Within r²SCAN+rVV10, a Pd1 Ti1 Zr1(001) slab [Amm2] is found to have a surface energy γ of 1.98 J/m^2.